According to r2SCAN, orthorhombic AlHf2Si3 (#38) has a colour CIELAB (L*) of 76, a colour CIELAB (a*) of -1, a colour CIELAB (b*) of -1 and a colour CIELAB (C*) of 1.
According to r2SCAN, Ti2Zn2Ga (Cmmm) has a colour CIELAB (L*) of 77, a colour CIELAB (a*) of 4, a colour CIELAB (b*) of 2 and a colour CIELAB (C*) of 5.